Simulation summary

BaCu2Si (R3m) by PBEsol → formation energy from the elements -0.3 eV/atom
monoclinic zirconium titanium tungsten carbide (ZrTi2WC4) (C2/m, #12) by HSE06 → formation energy from the elements -0.7 eV/atom
orthorhombic scandium niobium fluoride (ScNbF8) (Amm2, #38) by r²SCAN+D3(BJ) → formation energy from the elements -3.7 eV/atom
orthorhombic Ga3B3N4As2 (Amm2, #38) by r²SCAN+rVV10 → formation energy from the elements -0.1 eV/atom
hexagonal intermetallic TiBi (P6_3/mmc, #194), started as P63/mmc by RPA@r²SCAN → formation energy from the elements -0.2 eV/atom
NbW (P4/mmm) by RPA@r²SCAN → formation energy from the elements 0.0 eV/atom
cubic intermetallic WAg12 (Im-3, #204) by TM → formation energy from the elements 0.4 eV/atom
rhombohedral intermetallic CuInSn6 (R-3, #148) by HSE06 → formation energy from the elements 0.1 eV/atom
FrK2Ag3Sb2 (R-3m) by r²SCAN → formation energy from the elements -0.4 eV/atom
orthorhombic PbSrCu2Lu2Se6 (Amm2, #38) by r²SCAN+rVV10 → formation energy from the elements -1.5 eV/atom
tetragonal In2B3N3P2 (I-4m2, #119) by MS-B86bl (remark: doubtful: it includes the strain energy of another functional's geometry) → formation energy from the elements 0.1 eV/atom
CaCrF6 (R-3m) by rSCAN (remark: doubtful: it includes the strain energy of another functional's geometry) → formation energy from the elements -3.2 eV/atom
trigonal intermetallic IrNi3Co6Al2 (P3m1, #156) by r²SCAN (remark: doubtful: it includes the strain energy of another functional's geometry) → formation energy from the elements -0.1 eV/atom
trigonal Hg3Zn3S4Te2 (P3m1, #156) by SOGGA → formation energy from the elements -0.3 eV/atom
rhombohedral intermetallic Sn3CuAu2 (R-3c, #167) by rMS-RPBEl (remark: doubtful: it includes the strain energy of another functional's geometry) → formation energy from the elements -0.2 eV/atom
ScSnN2 (P4/mmm) by WC (remark: doubtful: it includes the strain energy of another functional's geometry) → formation energy from the elements -0.9 eV/atom
cubic lead cobalt niobium oxide (Pb2CoNbO6) (Fm-3m, #225) by mBEEF → formation energy from the elements -1.8 eV/atom
FeCu8 (I4/mmm) by PBEsol → formation energy from the elements 0.1 eV/atom
trigonal As3Al5N7P (P3m1, #156) by PET-OMAD-S (machine-learned potential) → formation energy from the elements -0.5 eV/atom
trigonal intermetallic Ni2AgIn2 (P3m1, #156) by r²SCAN+rVV10 → formation energy from the elements -0.1 eV/atom
trigonal intermetallic Hf2PdNi3Al2 (P3m1, #156) by AM05 (remark: doubtful: it includes the strain energy of another functional's geometry) → formation energy from the elements -0.7 eV/atom
Pt2NiCu9 (Cmmm) by HSE06 (remark: doubtful: it includes the strain energy of another functional's geometry) → formation energy from the elements -0.1 eV/atom
CoIr2Pd2 (I4/mmm) by MACE-MPA-0 (machine-learned potential) → formation energy from the elements 0.1 eV/atom
ScLi4Sn (F-43m) by SevenNet-0 (machine-learned potential) → formation energy from the elements -0.2 eV/atom
monoclinic copper silver bismuth oxide (CuAgBiO3) (Pc, #7) by PBEsol → formation energy from the elements -0.7 eV/atom
orthorhombic Cd2PbSTe2 (Imm2, #44) by PET-OMat-S (machine-learned potential) → formation energy from the elements -0.4 eV/atom
hexagonal osmium boride (Os2B3) (P6_3/mmc, #194) by LDA → formation energy from the elements -0.3 eV/atom
orthorhombic hafnium titanium gallium oxide (HfTi5Ga2O2) (Amm2, #38) by HSE06 → formation energy from the elements -1.4 eV/atom
monoclinic tantalum platinum selenide (TaPtSe4) (P2/m, #10) by r²SCAN+D3(BJ) → formation energy from the elements -0.6 eV/atom
tetragonal lithium orthoantimonate (I4/mmm, #139) by vdW-DF2 → formation energy from the elements -1.9 eV/atom
Rb2KCu3Bi2 (R-3m) by vdW-DF3-opt2 → formation energy from the elements -0.1 eV/atom
tetragonal rubidium barium chloride (RbBaCl3) (P4/mbm, #127) by HSE06 → formation energy from the elements -2.4 eV/atom